Calculated properties

compound & symmetry & theory & remark & result \\
\hline
Zn$_6$Te$_5$Se & Cm, no. 8 & Stillinger-Weber (force field) & - & G$_{Hill}$ 23.84 GPa; VRH-averaged elastic modulus E 63.19 GPa; frequency of the highest optical mode at Γ in the computed cell 302.1 cm⁻¹; VRH Poisson's ratio 0.325; polycrystalline P-wave velocity 4.052 km s⁻¹; transverse wave speed c$_T$ in a polycrystalline solid 2.061 km s⁻¹ \\
Y-Cu-Ga compound YCuGa$_5$ & P4/mmm, no. 123 & MACE-MPA-0 (machine-learned potential) & - & G$_{Hill}$ 37.27 GPa; VRH-averaged elastic modulus E 94.94 GPa; single-crystal elastic constant C11 115.1 GPa; single-crystal elastic constant C12 35.52 GPa; single-crystal elastic constant C13 48.65 GPa; single-crystal elastic constant C33 138.7 GPa \\
Mg$_2$Si$_2$P$_3$As & C2, no. 5 & PET-OMAD-S (machine-learned potential) & - & G$_{Hill}$ 27.66 GPa; VRH-averaged elastic modulus E 73.26 GPa; VRH Poisson's ratio 0.324; polycrystalline P-wave velocity 6.329 km s⁻¹; transverse wave speed c$_T$ in a polycrystalline solid 3.228 km s⁻¹; Θ$_D$ (elastic) 388.4 K \\
Ba$_4$Se$_3$Te & Pmmm, no. 47 & PET-MAD-S 1.6 (machine-learned potential) & - & G$_{Hill}$ 22.80 GPa; VRH-averaged elastic modulus E 56.67 GPa; VRH Poisson's ratio 0.243; polycrystalline P-wave velocity 3.680 km s⁻¹; transverse wave speed c$_T$ in a polycrystalline solid 2.144 km s⁻¹; Θ$_D$ (elastic) 210.2 K \\
Ca-La-Au-In compound CaLaAuIn & F$\bar{4}$3m, no. 216 & MACE-MPA-0 (machine-learned potential) & - & G$_{Hill}$ 18.95 GPa; VRH-averaged elastic modulus E 50.64 GPa; single-crystal elastic constant C11 73.56 GPa; single-crystal elastic constant C12 40.52 GPa; single-crystal elastic constant C44 20.76 GPa; VRH Poisson's ratio 0.336 \\
Fe3Co4Ge2 & P-3m1 & PET-OMat-S (machine-learned potential) & - & G$_{Hill}$ 73.77 GPa; VRH-averaged elastic modulus E 193.3 GPa; single-crystal elastic constant C11 303.6 GPa; single-crystal elastic constant C12 122.9 GPa; single-crystal elastic constant C13 91.78 GPa; single-crystal elastic constant C33 307.5 GPa \\
Pt-Ni-Au compound Pt$_4$NiAu & P4/mmm, no. 123 & r2SCAN & doubtful & G$_{Hill}$ 66.10 GPa; VRH-averaged elastic modulus E 181.2 GPa; single-crystal elastic constant C11 366.9 GPa; single-crystal elastic constant C12 155.9 GPa; single-crystal elastic constant C13 196.0 GPa; single-crystal elastic constant C33 283.4 GPa \\
Hg$_6$S$_2$Se$_3$Te & P3m1, no. 156 & PBEsol & - & G$_{Hill}$ 13.82 GPa; VRH-averaged elastic modulus E 38.02 GPa; single-crystal elastic constant C11 69.98 GPa; single-crystal elastic constant C12 44.59 GPa; single-crystal elastic constant C13 36.63 GPa; single-crystal elastic constant C33 83.49 GPa \\
CuGePTe & R3m, no. 160 & SevenNet-0 (machine-learned potential) & - & G$_{Hill}$ 5.92 GPa; VRH-averaged elastic modulus E 17.17 GPa; single-crystal elastic constant C11 68.88 GPa; single-crystal elastic constant C12 61.41 GPa; single-crystal elastic constant C13 51.04 GPa; single-crystal elastic constant C33 70.27 GPa \\
calcium rhodium oxide (CaRh$_2$O$_6$) & P$\bar{3}$1m, no. 162 & r2SCAN & doubtful & G$_{Hill}$ 30.14 GPa; VRH-averaged elastic modulus E 82.85 GPa; single-crystal elastic constant C11 196.5 GPa; single-crystal elastic constant C12 152.6 GPa; single-crystal elastic constant C13 75.18 GPa; single-crystal elastic constant C33 104.0 GPa \\
Sc3CuAl3Ge2 & P-62m & PBEsol & - & G$_{Hill}$ 66.29 GPa; VRH-averaged elastic modulus E 163.0 GPa; single-crystal elastic constant C11 173.5 GPa; single-crystal elastic constant C12 61.43 GPa; single-crystal elastic constant C13 63.53 GPa; single-crystal elastic constant C33 180.4 GPa \\
ordered In0.5Al0.25Ga0.25P0.5Sb0.5 & Pm, #6 & PBEsol & - & G$_{Hill}$ 29.07 GPa; VRH-averaged elastic modulus E 74.78 GPa; frequency of the highest optical mode at Γ in the computed cell 360.6 cm⁻¹; mixing energy relative to InGaPSb and InAlPSb in the Pm structure 0.517 meV atom⁻¹; VRH Poisson's ratio 0.286; Vickers hardness (empirical model) 4.390 GPa \\
Nb-W compound Nb$_2$W$_5$ & R$\bar{3}$m, no. 166 & PET-OMAD-S (machine-learned potential) & - & G$_{Hill}$ 95.08 GPa; VRH-averaged elastic modulus E 253.2 GPa; single-crystal elastic constant C11 377.5 GPa; single-crystal elastic constant C12 187.4 GPa; single-crystal elastic constant C13 188.6 GPa; single-crystal elastic constant C33 369.9 GPa \\
Al$_2$BeSiN$_4$ & I$\bar{4}$2m, no. 121 & PBEsol & - & G$_{Hill}$ 136.7 GPa; VRH-averaged elastic modulus E 337.3 GPa; single-crystal elastic constant C11 312.0 GPa; single-crystal elastic constant C12 154.0 GPa; single-crystal elastic constant C13 158.1 GPa \\
Co-Pt-Al compound Co$_3$PtAl$_4$ & R3, no. 146 & PET-OMat-S (machine-learned potential) & - & G$_{Hill}$ 71.14 GPa; VRH-averaged elastic modulus E 186.1 GPa; frequency of the highest optical mode at Γ in the computed cell 393.4 cm⁻¹; mixing energy relative to PtAl and CoAl in the P213 structure 7.321 meV atom⁻¹; VRH Poisson's ratio 0.308; polycrystalline P-wave velocity 5.758 km s⁻¹ \\
Fe-Pt compound FePt$_5$ & Cmmm, no. 65 & EAM (force field) & - & G$_{Hill}$ 75.30 GPa; VRH-averaged elastic modulus E 207.4 GPa; VRH Poisson's ratio 0.378; polycrystalline P-wave velocity 4.375 km s⁻¹; transverse wave speed c$_T$ in a polycrystalline solid 1.941 km s⁻¹; Θ$_D$ (elastic) 268.8 K \\
GaIn$_5$Sb$_5$As & P3m1, no. 156 & MACE-MPA-0 (machine-learned potential) & - & G$_{Hill}$ 18.54 GPa; VRH-averaged elastic modulus E 48.67 GPa; single-crystal elastic constant C11 74.35 GPa; single-crystal elastic constant C12 30.96 GPa; single-crystal elastic constant C13 25.03 GPa; single-crystal elastic constant C33 78.15 GPa \\
In$_5$P$_2$As$_2$Sb & Cm, no. 8 & PBEsol & - & G$_{Hill}$ 27.08 GPa; VRH-averaged elastic modulus E 70.01 GPa; VRH Poisson's ratio 0.292; Vickers hardness (empirical model) 4.089 GPa; polycrystalline P-wave velocity 4.154 km s⁻¹; transverse wave speed c$_T$ in a polycrystalline solid 2.250 km s⁻¹ \\
TiRb$_2$Cl$_2$Br$_4$ & C2/m, no. 12 & PET-MAD-S 1.6+D3(BJ) (machine-learned potential) & - & G$_{Hill}$ 7.77 GPa; VRH-averaged elastic modulus E 20.34 GPa; VRH Poisson's ratio 0.308; polycrystalline P-wave velocity 2.722 km s⁻¹; transverse wave speed c$_T$ in a polycrystalline solid 1.432 km s⁻¹; Θ$_D$ (elastic) 154.0 K \\
Ca-Cu-Zn compound CaCuZn & Imma, no. 74 & PET-OMAD-S (machine-learned potential) & - & G$_{Hill}$ 24.18 GPa; VRH-averaged elastic modulus E 63.73 GPa; VRH Poisson's ratio 0.318; polycrystalline P-wave velocity 4.157 km s⁻¹; transverse wave speed c$_T$ in a polycrystalline solid 2.147 km s⁻¹; Θ$_D$ (elastic) 273.9 K \\
MoHf$_3$CN$_3$ & Amm2, no. 38 & MACE-MPA-0 (machine-learned potential) & - & G$_{Hill}$ 134.7 GPa; VRH-averaged elastic modulus E 344.3 GPa; VRH Poisson's ratio 0.279; polycrystalline P-wave velocity 5.956 km s⁻¹; transverse wave speed c$_T$ in a polycrystalline solid 3.300 km s⁻¹; Θ$_D$ (elastic) 484.8 K \\
Pd-Pt-Sn compound Pd$_2$PtSn & P4/mmm, no. 123 & MACE-MPA-0 (machine-learned potential) & - & G$_{Hill}$ 55.81 GPa; VRH-averaged elastic modulus E 150.3 GPa; single-crystal elastic constant C11 222.1 GPa; single-crystal elastic constant C12 138.2 GPa; single-crystal elastic constant C13 133.9 GPa; single-crystal elastic constant C33 216.0 GPa \\
CaNaClBr$_2$ & Cmcm, no. 63 & PET-OMat-S (machine-learned potential) & - & G$_{Hill}$ 6.07 GPa; VRH-averaged elastic modulus E 16.43 GPa; frequency of the highest optical mode at Γ in the computed cell 223.7 cm⁻¹; VRH Poisson's ratio 0.353; polycrystalline P-wave velocity 3.001 km s⁻¹; transverse wave speed c$_T$ in a polycrystalline solid 1.431 km s⁻¹ \\
GdFClI & R3m & HSE06+D3(BJ) & - & G$_{Hill}$ 18.70 GPa; VRH-averaged elastic modulus E 47.91 GPa; single-crystal elastic constant C11 107.6 GPa; single-crystal elastic constant C12 47.35 GPa; single-crystal elastic constant C13 11.53 GPa; single-crystal elastic constant C33 35.94 GPa \\
AgAsSnS$_4$ & Imma, no. 74 & PBEsol & - & G$_{Hill}$ 21.05 GPa; VRH-averaged elastic modulus E 57.54 GPa; VRH Poisson's ratio 0.367; polycrystalline P-wave velocity 4.601 km s⁻¹; transverse wave speed c$_T$ in a polycrystalline solid 2.109 km s⁻¹ \\
Rh-Cu compound RhCu$_5$ & R32, no. 155 & PET-OMAD-S (machine-learned potential) & - & G$_{Hill}$ 51.70 GPa; VRH-averaged elastic modulus E 140.9 GPa; single-crystal elastic constant C11 249.1 GPa; single-crystal elastic constant C12 155.6 GPa; single-crystal elastic constant C13 110.0 GPa; single-crystal elastic constant C33 293.6 GPa \\
LaAu2Ga2 & I4/mmm & PET-OMat-S (machine-learned potential) & - & G$_{Hill}$ 25.60 GPa; VRH-averaged elastic modulus E 69.65 GPa; single-crystal elastic constant C11 125.8 GPa; single-crystal elastic constant C12 45.03 GPa; single-crystal elastic constant C13 72.08 GPa; single-crystal elastic constant C33 122.7 GPa \\
Al$_3$AgAs$_2$Se$_2$ & P$\bar{4}$m2, no. 115 & SevenNet-l3i5 (machine-learned potential) & - & G$_{Hill}$ 15.09 GPa; VRH-averaged elastic modulus E 41.53 GPa; single-crystal elastic constant C11 92.16 GPa; single-crystal elastic constant C12 30.19 GPa; single-crystal elastic constant C13 45.75 GPa; single-crystal elastic constant C33 74.89 GPa \\
Al$_2$Ga$_2$B$_3$P$_7$ & Imm2, no. 44 & SevenNet-0 (machine-learned potential) & - & G$_{Hill}$ 34.13 GPa; VRH-averaged elastic modulus E 91.69 GPa; VRH Poisson's ratio 0.343; Vickers hardness (empirical model) 5.154 GPa; polycrystalline P-wave velocity 6.696 km s⁻¹; transverse wave speed c$_T$ in a polycrystalline solid 3.273 km s⁻¹ \\
cadmium zinc indium oxide (CdZn$_2$In$_2$O$_6$) & R3m, no. 160 & SevenNet-0 (machine-learned potential) & - & G$_{Hill}$ 34.86 GPa; VRH-averaged elastic modulus E 95.82 GPa; single-crystal elastic constant C11 185.5 GPa; single-crystal elastic constant C12 123.0 GPa; single-crystal elastic constant C13 84.96 GPa; single-crystal elastic constant C33 189.1 GPa \\
LaAlSeS & Pm & PET-OMat-S (machine-learned potential) & - & G$_{Hill}$ 33.50 GPa; VRH-averaged elastic modulus E 82.34 GPa; frequency of the highest optical mode at Γ in the computed cell 366.3 cm⁻¹; VRH Poisson's ratio 0.229; polycrystalline P-wave velocity 4.410 km s⁻¹; transverse wave speed c$_T$ in a polycrystalline solid 2.615 km s⁻¹ \\
yttrium manganese tin silicide (Y$_2$Mn$_4$Sn$_3$Si) & Amm2, no. 38 & SevenNet-l3i5 (machine-learned potential) & not the ground state & G$_{Hill}$ 29.92 GPa; VRH-averaged elastic modulus E 79.18 GPa; frequency of the highest optical mode at Γ in the computed cell 348.6 cm⁻¹; mixing energy relative to YMn$_2$Si$_2$ and YMn$_2$Sn$_2$ in the I4/mmm structure 2.114 meV atom⁻¹; VRH Poisson's ratio 0.323; polycrystalline P-wave velocity 4.091 km s⁻¹ \\